DFT results

With vdW-DF2, we obtain for L21 Ru2VGe a volume of 14.7 Å³ per atom.